Formula, Space group, System, Method, Remark, Result
AlMe3 adsorbed on bare Cu2O(111), -, 0.81 intact molecules per nm², r2SCAN+rVV10, "at best metastable, as a reacted form is lower in r2SCAN+rVV10", net Bader charge of the adsorbate 0.33 e; VL shift upon adsorption -0.03 eV
amorphous InGaZnO4, -, "Zn atom (bonded to 4 O; to 5 O without the defect; 2.13 Å from the defect) at an O vacancy (charge 0; the missing O was bonded to 1 In, 1 Ga and 2 Zn; nearest metals In at 1.7 Å, Zn at 1.9 Å, Zn at 2.1 Å, Ga at 2.6 Å and In at 3.3 Å)", LAK on r2SCAN geometries, such values missed their lab check; a learned potential made the glass, QCC C_Q for Zn-67 15.9 MHz
(001)-cut slab of θ-Al2O3 (C2/m) with 6 cationic layers and vacuum on both sides, -, "indices based on a 11.8 × 2.9 × 5.6 Å unit cell, 2×1 supercell, coverage of 2 NH3 per 34 Å² on each side", r2SCAN+rVV10, not checked against measurements; sensitive to the arrangement of H; the k-mesh can miss a band edge, ionization energy averaged over both surfaces 5.28 eV; Eea averaged over the two sides 0.73 eV; calculated Eg (counting any surface states) 4.6 eV
gas-phase reaction SiCl3CH3 → CH3 + SiCl3, -, -, a collision-limit estimate on r2SCAN-D4//PBE0-D3(BJ) with Lindemann falloff, not checked against measurements, log10 of the upper-bound first-order rate constant (s⁻¹) at 300 °C under 100 Pa of N2 -14.3
InAs, F-43m, "interstitial He at the intrinsic stacking fault on (111), charge 0", PBEsol on rescaled r2SCAN geometries (VASP), not checked against measurements, "segregation energy for the most stable site in the planar fault, with negative values meaning binding -0.143 eV"
one Mn atom on free-standing monolayer 1H-NbS2 with one S vacancy in the upper face, -, at the transition state for passing through, rev-vdW-DF2, -, ΔE_def(sheet) 3.40 eV
diamond cubic Si, Fd-3m, "S on Si's site next to interstitial C, net spin 1 μB at charge +1 and 0 μB at charge 0", DD-r2SCAN, the same atoms are lower as another defect; such values missed their lab check, "PL FWHM (0 K, electron capture, initial charge +1) 0.14 eV"
monolayer BN on a polar monolayer of CuBiP2Se6, -, "√7×√7 on 1×1 cells, rotated by 19°, the polar layer strained to fit, the polar layer's dipole towards BN, which lies on its side with the Cu", optB86b-vdW, not checked against measurements, ΔEv (BN edge minus polar-layer edge) -0.462 eV; E_VBM(BN) − E_vac(below the polar layer) -6.463 eV; CB offset of BN measured from the polar layer's CB edge 3.002 eV; BN CB edge vs. vacuum below the polar layer -1.821 eV
a-GaZnO (Ga:Zn = 5:1), -, "O atom (bonded to 3 Ga; 3.86 Å from the defect) at interstitial H (charge -1; as H on metal; nearest metals Zn at 1.7 Å, Ga at 1.7 Å, Zn at 3.1 Å, Ga at 3.2 Å and Zn at 3.2 Å)", HSE06 on r2SCAN geometries, such values missed their lab check; a learned potential made the glass; usually not the lowest form at this charge; includes a lasting rearrangement of the glass, C_Q(¹⁷O) 3.14 MHz
gaseous RhH(acac)(OH)(CO), -, acac: acetylacetonate, ωB97X-D3(BJ), -, electric dipole magnitude 4.74 D
gaseous Si(OMe)3(StBu), -, name: (tert-butanethiolato)trimethoxysilane, ωB97M-V//ωB97X-D3(BJ), -, "E(cation, optimized) − E(cation, neutral geometry) -0.53 eV"
Cl substitutionals on Ti sites at the (101) TB in C54 TiSi2, -, "1.24 solute atoms per nm², axes named a < b < c", PBEsol + Landauer transport, the same calculation in r2SCAN missed its lab check on pure metals' clean boundaries; may not be converged, "additional specific resistance due to the solute 0.594 fΩ m²; RA 1.56 fΩ m²; average reflection probability R 50.1 %; area-normalised Landauer conductance, G/A 0.3206 ×10¹⁵ S/m²"